isolated neutral Li–Sb diatomic system, zero of energy at infinitely separated atoms, lowest electronic state obtained by scalar-relativistic PBE0 (remark: not checked against measurements) → two-body interaction energy at 0.8 Å separation 83.40 eV, two-body interaction energy at 0.9 Å separation 53.04 eV, two-body interaction energy at 1 Å separation 34.67 eV, two-body interaction energy at 1.1 Å separation 23.32 eV, two-body interaction energy at 1.2 Å separation 16.10 eV, two-body interaction energy at 1.3 Å separation 11.34 eV
isolated neutral Cu–I diatomic system, zero of energy at infinitely separated atoms, lowest electronic state obtained by scalar-relativistic LDA (remark: not checked against measurements) → two-body interaction energy at 2.2 Å separation -3.670 eV